Computed values

1. ScCoGa3 (Pm-3m): r2SCAN average partial charge on scandium by Bader partitioning 1.46 e, average partial charge on cobalt by Bader partitioning -0.53 e, average partial charge on gallium by Bader partitioning -0.31 e
2. Y3Co7Ni2 (R-3m): r2SCAN principal EFG component Vzz at the Ni site 0.02 ×10²¹ V/m²
3. Sr2YRuO6 (Fm-3m): r2SCAN E_hull 38 meV/atom, cohesive energy (E_coh) 5.80 eV per atom, mass density 5.51 g/cm^3
4. C3H9NO3S (P212121): r2SCAN+rVV10 magnitude of e²qQ/h at the S site 1.90 MHz, highest zero-field quadrupole resonance frequency of the S nuclei 1.02 MHz
5. KCoRhSe3 (P21/m): r2SCAN magnitude of e²qQ/h at the Co site 45.3 MHz, highest zero-field quadrupole resonance frequency of the Co nuclei 9.42 MHz, principal EFG component Vzz at the Rh site 1.42 ×10²¹ V/m², asymmetry parameter η of the Rh EFG tensor 0.31
6. LaBiO3 (R-3): r2SCAN 6p-projected electron count per Bi site in the occupied bands 1.4, Bi 6p-band center vs. VBM (occupied states) -3.21 eV, 2p-projected electron count per O site in the occupied bands 4.9, O 2p-band center vs. VBM (occupied states) -1.96 eV
7. NiInGe (F-43m): r2SCAN unscreened free-carrier plasma energy ħω_p 6.74 eV, first (lowest) plasmon energy 14.22 eV, solar energy absorption of an opaque layer 37 %, visible transmittance T_vis at a film thickness of 10 nm 14 %, interband ε2 averaged over 800–2500 nm 17
8. Ba2AgSn7 (P-4m2): r2SCAN N(EF) with SOC 0.35 per eV per atom
9. CdSn5Br12 (C2/m): r2SCAN+rVV10 average partial charge on cadmium by Bader partitioning 1.09 e, average partial charge on tin by Bader partitioning 1.18 e, average partial charge on bromine by Bader partitioning -0.58 e
10. Rb2Gd4Ag4S9 (C2/m): r2SCAN 4p-projected electron count per Rb site in the occupied bands 6.0, Rb 4p-band center vs. VBM (occupied states) -10.55 eV, 4d-projected electron count per Ag site in the occupied bands 9.8, Ag 4d-band center vs. VBM (occupied states) -3.62 eV, 5d-projected electron count per Gd site in the occupied bands 1.8, 4f-projected electron count per Gd site in the occupied bands 7.1
11. Sc2CoAs2 (P63/mmc): r2SCAN ρλ product along the least favorable axis 78.7 ×10⁻¹⁶ Ω m²
12. Sc2PdGe2 (P4/mbm): r2SCAN optical reflectivity R at 450 nm 49 %, optical reflectivity R at 550 nm 46 %, optical reflectivity R at 633 nm 46 %, optical reflectivity R at 650 nm 47 %